First-principles data

Formula, Symmetry, Functional, Result
Pu2Rb2S6Ti, "C2/m, No. 12", r2SCAN+rVV10, magnitude of C_Q(Ti) 5.75 MHz; max. NQR freq. (Ti) 1.17 MHz
La2LiS5Th, "Cmc2_1, No. 36", r²SCAN, magnitude of C_Q(Th) 727 MHz; max. NQR freq. (Th) 197 MHz